Task: estimate the r2SCAN meta-GGA result for V_O containing one H in amorphous In_2Ga_1Zn_1O_x (charge state +1, H bonded to two In atoms (1.87 and 2.10 Å), closest O 2.67 Å away from H) (remark: a learned potential made the glass; this method's wavenumbers just missed their lab check).
Answer: highest harmonic wavenumber of H 1279 cm^-1 and Bader charge of H -0.43 e

Task: estimate the DFT-LDA result for rutile-type TiO2 with 2 substitutional Al on the Ti sublattice and 1 vacancy on the O sublattice per 8-formula-unit cell (energetically most favorable arrangement found, (001) epilayer strained to match RuO2, Cm space group, axes of the rutile parent cell with a ≤ b, single-domain fixed-cell response at 0 K) (remark: the same calculation in r2SCAN+rVV10 missed its lab check; undoped rutile TiO2 comes out much too soft).
Answer: smallest principal value of the zero-frequency dielectric tensor 27.8, intermediate principal value of the static permittivity tensor 40.1 and ε_static (largest eigenvalue) 63.7

Task: estimate the DFT-LDA result for monolayer α-In2Se3 (at -2% biaxial strain, in a form with sixfold metals and the middle anion moved towards a lower metal, on the polar form's lattice) (remark: not checked against measurements).
Answer: ΔE relative to the polar phase -69.30 meV per 5-atom cell

Task: estimate the HSE06 hybrid DFT result for an N dangling bond (backed by three Ga) near the interface of Al2O3 on GaN(0001) (1.1 Å into the GaN from interface 2, the N face, (000-1), of GaN against Al2O3, total charge +1, reaction: among the atoms of N-H + H on an anion, a step that breaks N-H and O-H and forms N-H, Al-O and O-H) (remark: one path at one site in one model; a more direct path may be much lower; the reactants have a lower arrangement; not checked against measurements).
Answer: forward barrier height 0.90 eV

Task: estimate the PBE0-D3(BJ) on r²SCAN+rVV10 geometries result for the reaction Si-N + NH3 → Si-NH2 + H-N of one molecule with one Si-N bond in hydrogenated amorphous silicon carbon nitride (SiCN:H) with 39 at.% H (model composition Si36N22C28H54) (at one 1.72 Å bond taken as typical, where the attacked silicon bonds to 3 N and 1 C and the departing nitrogen to 1 H and 2 Si, making angles of 118° and 128° with the bond) (remark: barely checked against measurements; the glass is a bond-switching model; other bonds change too; probably about 0.2 eV too low, to judge by coupled cluster on molecules; the highest of 2 saddles).
Answer: TS energy (relative to the isolated molecule and bare glass) 2.85 eV and activation energy Ea from the lowest-energy pre-reaction state at the bond 2.58 eV

Q: What does r²SCAN+rVV10 give for the etch step *TaCl3 + *Cl → TaCl4(g) (the Ta is an adatom, and takes Cl from the terrace) on Ta(110) with 3.3 Cl per nm² on its terrace (1.23 nm² cell) (remark: not checked against measurements)?
A: The reaction energy, final state the adsorbed product in its most stable form found is 0.45 eV.

Task: estimate the transition-state theory on optB88-vdW//r²SCAN+rVV10 result for tetrakis(dimethylamido)hafnium adsorbed on a full inhibitor layer of trimethoxy(propyl)silane (bound by Si(nPr)(OMe)3 + H* → SiC5H13O2* + CH4O; 1.8 per nm²) on TiN(111) terminated by a full O overlayer where the next N plane would sit, with one H per three O (1.62 nm² surface unit cell, gas-phase pressure of 10 Pa) (remark: not checked against measurements; with estimated vibrations).
Answer: log₁₀ of the equilibrium fractional surface coverage of the undissociated molecule at 250 °C, reactions excluded -4.3

Q: What does r2SCAN meta-GGA give for an In atom (bonded to 5 O; to 6 O without the defect; 2.82 Å from the defect) at an O vacancy (charge 0; the missing O was bonded to 1 In, 2 Ga and 1 Zn; nearest metals Ga at 1.6 Å, Ga at 1.7 Å, Zn at 1.8 Å, In at 2.8 Å and Ga at 3.2 Å) in amorphous phase of In-Ga-Zn-O with 1:3:6 cation stoichiometry (remark: such values missed their lab check, which had only other elements; a learned potential made the glass; the sign means little, as η is near 1)?
A: The ¹¹⁵In NQCC (C_Q) is -335 MHz and the quadrupole asymmetry parameter η is 0.96.

Task: estimate the DD-PBE0 result for O-vacancy defect in amorphous InGaZnO4 (mean of the values at the individual sites) (remark: a learned potential made the glass; not checked against measurements; some of its traps are shallow in r2SCAN, and may ionise in a larger cell).
Answer: Ec − ε(2+/0) 0.27 eV, E_CBM − ε(+2/0), with any energy-lowering hop made in each charge state 0.15 eV and EC − ε(+2/0), both charge states at one site 0.41 eV

Task: estimate the RPBE result for Mo_6 on clean β-Mo2N(001) (unreacted with the surface) (remark: the same calculation in r2SCAN+rVV10 missed its lab check).
Answer: energy of the heaped or upright form less the flat-lying form 0.25 eV

Q: What does r²SCAN+rVV10 give for the reaction HfCp(OMe)3 → Hf(OMe)3* + C5H5* (HfCp(OMe)3 = (cyclopentadienyl)trimethoxohafnium) on clean Co(0001) (0.84 nm² periodic slab model) (remark: this method missed its lab check on barriers; crowded by its periodic images; the saddle covers only part of the step; the saddle may be that of another motion)?
A: The reaction barrier from the adsorbed state is 0.63 eV and the ΔE‡ relative to the separated reactants is -1.44 eV.

Q: What does r²SCAN+rVV10 give for a B atom (in B2H5; bonded to 4 H and B) of the adsorbed product of the step O-H* + B2H6 → O-B2H5* + H2 on silanol-terminated SiO2 (α-cristobalite, (101) face) with 4.9 single ≡Si–OH sites per nm² (at a coverage of 0.61/nm²) (remark: the product may have lower forms)?
A: The length of the shortest boron–hydrogen bond is 1.19 Å, the largest bond length d(B–H) is 1.28 Å, the bonded B–B distance is 1.77 Å and the z − z(top heavy atom of the adsorbate-free surface) is 2.3 Å.

Q: What does RPBE + transition-state theory with r²SCAN vibrations give for a surface Si vacancy on Ca/Si-terminated CaSi(001) (CrB structure) (unreconstructed surface) (remark: the same calculation in r2SCAN missed its lab check on pure metals' adatoms; may not be converged with the cell's size; this ideal face wouldn't be stable in equilibrium)?
A: The log10 of the [100]-direction defect diffusion coefficient in cm²/s at 300 °C is -15.1.

Q: What does rev-vdW-DF2 give for the (210) surface of HfSi in Pnma (outer planes as cut: Hf2/Hf2/Si2/Si2 at depths of 0.0/0.5/0.7/2.4 Å, axes: 6.9 × 3.8 × 5.2 Å) (remark: not checked against measurements)?
A: The work function Φ is 3.7 eV.

Task: estimate the r2SCAN meta-GGA result for Zn on In's site in bixbyite In2O3 in Ia-3 (on the 24d site with 6 O neighbours at a mean 2.19 Å).
Answer: dNN(Zn–O) at q = -1 2.08 Å and Zn dopant offset from the lattice site at q = -1 0.02 Å

Q: What does ωB97M-V//ωB97X-D3(BJ) give for gaseous TeS2 (name: tellurium disulfide)?
A: The S 3p character of the vertically ionized orbital is 95 % and the r_rms (ionized orbital, vertical ionization) is 1.7 Å.

Task: estimate the HSE06 on r²SCAN+rVV10 geometries result for zinc blende Al0.67Sc0.33N with O on 6.25% of the anion sites and compensating vacancies on 2.08% of the cation sites (stress-free, one quasi-random Al31Sc16N45O3 cell) (remark: not checked against measurements).
Answer: energy difference from the wurtzite phase, E − E_wurtzite 122.8 meV per formula unit

Q: What does r²SCAN+rVV10//rev-vdW-DF2 give for AlH(CH3)2Cl_ads → AlH(CH3)2_ads + Cl_ads on aluminum-terminated RuAl(100) (remark: the same calculation in rev-vdW-DF2 missed its lab check)?
A: The forward activation barrier from the adsorbed reactant is 0.16 eV.

Q: What does B2GP-PLYP-D3(BJ)//ωB97X-D3(BJ) give for the gas-phase dissociative electron attachment e⁻ + RuCpEt(CO) → RuEt(CO) + Cp⁻ (remark: not checked against measurements)?
A: The thermochemical onset at 0 K is 2.58 eV.

Q: What does r²SCAN+rVV10 give for Mo(CO)6 adsorbed on Si0.5Ge0.5(100)-(2×1), with one H on each dimer atom (1.22 nm² cell) (remark: one random arrangement of the alloy)?
A: The shift in the slab cell's dipole moment caused by adsorption (positive end towards vacuum counted as positive) is 0.01 e Å, the zero-point energy (ZPE) contribution to the adsorption energy is 0.01 eV and the entropy change upon adsorption within the harmonic approximation, T = 250 °C, p = 1 bar is -167 J/(mol K).

Q: What does optB88-vdW//rev-vdW-DF2 give for the elementary step Ir(CH2CHCH2)3* + O* → Ir(CH2CHCH2)2(CH2CHCH)* + OH* on Ir(111) (remark: the same calculation in rev-vdW-DF2 missed its lab check)?
A: The activation barrier from reactants adsorbed at infinite separation is 0.91 eV.

Task: estimate the PBEsol on HSE06 geometries result for a vacancy of Hf in HfSiO4 in I41/amd (charge +1, spin 1/2, about C1 symmetry, nucleus: O with 1 Si at 1.63 Å and 2 Hf at 2.12 to 2.33 Å, 2.68 Å from the atom with the most spin) (remark: the state is in doubt).
Answer: isotropic hyperfine interaction with the oxygen-17 nucleus -5.87 MHz, axial component of the ¹⁷O hyperfine tensor, (A∥ − A_iso)/2 -9.38 MHz, ¹⁷O quadrupolar coupling constant CQ 2.59 MHz and Voronoi spin population of the atom 0.057 electrons

Task: estimate the optB88-vdW//rev-vdW-DF2 result for the elementary step C2H5* + O* → C2H4* + OH* on W(110) (remark: the same calculation in rev-vdW-DF2 missed its lab check).
Answer: activation barrier from reactants adsorbed at infinite separation 1.35 eV

Task: estimate the HSE06 hybrid DFT result for hydrogen interstitial (H_i) in amorphous Ga-Zn oxide with Ga:Zn = 5:1 (EF − E_CBM = 0, Δμ = 0 with respect to ½H2) (remark: a learned potential made the glass; the activation energy is too high, to judge by measurements).
Answer: std. dev. over samples of the combined lowest formation energy and long-range migration barrier, charge +1 0.14 eV